DFT results

a free-standing (100) film of 6 cation layers cut from polar orthorhombic (Pca21) Hf0.5Zr0.5O2, polar axis c, Hf and Zr in alternate planes, with 3 H2O taken up on each face per 26 Å² cell; one-shot HSE06 on r²SCAN+rVV10 orbitals and geometries (remark: the same calculation in r2SCAN+rVV10 missed its lab check; the bare film is only metastable); adsorption energy per H$_2$O relative to the bare film (negative if favorable) -0.933 eV